Calculated properties

When MgB2SeS3 (Cm) is calculated with r2SCAN+D3(BJ)-ATM (remark: doubtful: it includes the strain energy of another functional's geometry), the enthalpy of mixing ΔH_mix from the I4/m end members MgB2S4 and MgB2Se4 is 3.228 meV/atom.